First-principles data

LDA run on Heusler NbCo2Ga finished: calculated E_gap = 0.0 eV
HLE17 run on orthorhombic Cu2O3 (copper sesquioxide) in Fdd2, no. 43 finished: calculated E_gap = 0.2 eV
r²SCAN run on orthorhombic ZrVCN in Pmma, no. 51 finished: calculated E_gap = 0.0 eV
MGGAC run on orthorhombic TiTaCo in Fmmm, no. 69 finished: calculated E_gap = 0.0 eV
r²SCAN+rVV10 run on Ta2NiRh in P2/m, 2 + 2 superlattice finished: calculated E_gap = 0.0 eV
LDA run on tetragonal Co4Ag2AlSn in P4/mmm, no. 123, (2+2) SL finished: calculated E_gap = 0.0 eV
HSE06 run on monoclinic Ta4ReWMnCr in Pm, no. 6, (2+2) SL finished: calculated E_gap = 0.0 eV
v2-sregTM run on tetragonal W4RuRhAg2 in P4/mmm, no. 123, (1+1) SL finished: calculated E_gap = 0.0 eV